DFT results

- La2Y3ScTe6 [P-1, triclinic], neutral La self-interstitial, 36 atoms per supercell: PBEsol density of states within about 0.4 eV of the Fermi level 0.699 states/eV per atom
- V5Si(100) surface [Cmmm, orthorhombic], d_slab = 6.1 Å: HSE06 (remark: doubtful: it includes the strain energy of another functional's geometry) surface energy 2.88 J/m²
- YNi2Zn(001) surface [Pmma, orthorhombic], d_slab = 13.0 Å: SG4 computed band gap 0.00 eV
- TlF3(010) surface [Pnma, orthorhombic], d_slab = 3.5 Å: HSE06 computed smallest direct gap 4.351 eV
- ordered In0.6Ga0.4As0.4Sb0.6 [C2, monoclinic], N substituting for As (next to 4 In), 1 of 6 replaced: vdW-DF-cx computed gap between filled and empty levels 0.000 eV
- Cu2ZnBr4(101) surface [I-42m, tetragonal], d_slab = 14.9 Å: HSEsol computed smallest direct gap 3.008 eV
- ReWCr10 [P-1]: HISS+SOC computed band gap 0.00 eV
- Hf4NbN5(001) surface [I4/m, tetragonal], d_slab = 6.7 Å: r2SCAN work function 2.18 eV